DFT results

* (0001)-oriented β-Si3N4 with surface concentrations of 6.0 × 10¹⁴ NH2/cm² and 6.0 × 10¹⁴ NH/cm², Si atom (in SiH2; bonded to 2 H, and to N of the surface) of the adsorbed product of the step N-SiH3* + H → N-SiH2* + H2 (earlier: SiH3(NiPr2) binds at N-H and loses NiPr2 as HNiPr2), θ = 0.67 nm⁻²: r2SCAN+rVV10 (remark: the product may have lower forms) smallest bonded Si–H distance 1.49 Å, largest bonded Si–H distance 1.50 Å, Si–N bond length to the surface 1.71 Å, vertical offset Δz from the highest non-H atom of the pre-adsorption surface 1.5 Å
* interstitial H near the Al2O3/Al0.25Ga0.75N(0001) interface, 5.0 Å into the Al0.25Ga0.75N from interface 2, the N face, (000-1), of Al0.25Ga0.75N against Al2O3, bonded to 1 Ga + 1 N at charge +1, bonded to 1 Al + 2 Ga at charge -1: HISS (remark: one site in one model; a metastable level in HSE06; the same calculation in HSE06 missed its lab check) +1/0 trap level above the Al0.25Ga0.75N valence band edge 4.31 eV, 0/-1 trap level above the Al0.25Ga0.75N valence band edge 2.45 eV
* Al(CH3)2Cl2 adsorbed on Al-terminated RuAl(100): rev-vdW-DF2 nearest-neighbor distance from adsorbate Al to surface Al 2.60 Å, d(Al_ads–Ru_surf), shortest 2.62 Å, d(C_ads–Al_surf), shortest 2.27 Å, d(Cl_ads–Al_surf), shortest 2.34 Å, longest intra-adsorbate Al-C bond length 2.15 Å, longest intra-adsorbate Al-Cl bond length 2.47 Å
* monoclinic P21/c Hf0.75Zr0.25O2, no applied stress, one SQS realization with cell contents Hf24Zr8O64: HSE06 on r2SCAN+rVV10 geometries (remark: not checked against measurements) energy difference from the polar Pca2_1 phase, E − E(Pca2_1) -67.5 meV per formula unit
* t-phase Hf0.5Zr0.5O2 (P42/nmc) with 6.25% Y (cation-site basis) and 1.56% compensating O vacancies (O-site basis), ε_xx = ε_yy = +1% referred to the polar phase's (111) plane, this phase's own lowest-energy orientation, one SQS realization, Hf15Zr15Y2O63: r2SCAN+rVV10 (remark: the tetragonal cell is distorted, and is tetragonal only on average) cell volume normalized per cation site 33.79 Å^3, in-plane film stress, averaged over the two in-plane directions (tensile > 0) 0.9 GPa
* wurtzite ZnS with 16.7% Ca on the cation sublattice, no applied stress, one SQS realization with cell contents Zn40Ca8S48: r2SCAN+rVV10 effective coordination number of Zn 4.0, average bond length of Zn 2.341 Å, effective coordination number of Ca 4.1, average bond length of Ca 2.669 Å, effective coordination number of S 3.7, average bond length of S 2.364 Å
* gaseous LiBr, name: lithium bromide: B2GP-PLYP-D3(BJ)//ωB97X-D3(BJ) (remark: not checked against measurements) vertical IE 9.19 eV, IP_ad 8.95 eV, EA_vert 0.61 eV, adiabatic electron affinity 0.66 eV, VDE of the anion 0.69 eV
* the reaction Ta(NH)F3* → TaF3* + NH* on N-terminated ε-TaN(10-11): optB88-vdW//rev-vdW-DF2 (remark: this method puts whole depositions too far uphill) reaction energy with each species adsorbed separately 0.18 eV
* amorphous InGaZnO4 generated with a cooling rate of 270 K/ps, O atom (bonded to 1 In, 1 Ga and 1 Zn; 3.34 Å from the defect) at an O vacancy (charge 0; the missing O was bonded to 2 In and 1 Ga; nearest metals Ga at 1.7 Å, In at 2.0 Å, In at 2.5 Å, Zn at 2.9 Å and In at 3.0 Å): r²SCAN (remark: such values missed their lab check; a learned potential made the glass) ¹⁷O C_Q 4.29 MHz, asymmetry parameter η of the electric field gradient tensor 0.66
* a 3-layer stack of WS2 in AbA BaB AbA stacking, sites lettered from the bottom, anions in capitals: HSE06 on r2SCAN+rVV10 geometries (remark: not checked against measurements) V_2 − V_1 (mean electrostatic potential at each layer's atoms, layers numbered from the bottom) 5.7 mV, V_3 − V_2 (mean electrostatic potential at each layer's atoms, layers numbered from the bottom) -5.7 mV
* β-gallium oxide (C2/m), fluorine-vacancy pair (F_O–V_Ga), charge 0, spin 1, on the Ga site with 4 O at a mean 1.84 Å and the O site with 3 Ga at a mean 1.91 Å, about C1 symmetry, nucleus: Ga with 6 O at 1.89 to 2.03 Å, part of the defect, 3.69 Å from the atom with the most spin: DD-PBE0 on HSE06 geometries (remark: the isotropic part lacks core polarization) ⁶⁹Ga isotropic hyperfine coupling -45.4 MHz, b(⁶⁹Ga) (axial hf term, A∥ = a + 2b) -1.24 MHz
* Si(111), with one H on each top Si atom, etch step (*Si)3SiH + HF(g) + HF(g) → (*Si)3SiF + HF(g) + H2(g) (HF replacing H, with a second HF as the proton's relay), 1.15 nm² cell: r2SCAN+rVV10 new silicon–fluorine bond length in the product 1.62 Å